Calculations on the rubidium lithium telluride Rb2LiTe3 (Cmcm) with GGA-PBEsol (remark: doubtful) yield a density of states within about 0.4 eV of the Fermi level of 0.423 states/eV per atom.

With r²SCAN, we obtain for the hafnium tungsten titanium oxide HfW2TiO8 (Cmm2) a density of states within about 0.4 eV of the Fermi level of 0.398 states/eV per atom.

With LDA, we obtain for the Zr-Mn-Sn compound ZrMn6Sn6 (P6/mmm) (remark: doubtful: the average over energy may be far from the value at the Fermi level itself, and can even change the other way) a density of states within about 0.4 eV of the Fermi level of 0.592 states/eV per atom and a spin polarisation near the Fermi level of 1.50 %.

With TPSS, we obtain for TiWCN (P3) (under 2.5 GPa) a density of states within about 0.4 eV of the Fermi level of 0.350 states/eV per atom.